wurtzite aluminum antimonide (11-20), 6.5 Å film
functional: HSE06@PBE
calculated smallest direct gap: 1.571 eV
measured: bulk AlSb (cubic): smallest direct gap 2.3 eV (4.2 K, at the Γ point)

HfZrS4 in #12, nanosheet, 1 layer
functional: optB88-vdW
VBM depth below vacuum: 6.6 eV

NbWS4 in #187
functional: optB88-vdW
remark: doubtful
D(E) averaged from about 0.4 eV below to about 0.4 eV above E_F: 0.363 states/eV per atom

L12 TiZn3 (111), 17.8 Å film
functional: DFT-PBEsol
D(E) averaged from about 0.2 eV below to about 0.2 eV above E_F: 0.764 states/eV per atom